InGa3NAs3 [#8]; HSE; mixing enthalpy with respect to Cm Ga4NAs3 and Cm In4NAs3: 55.94 meV atom⁻¹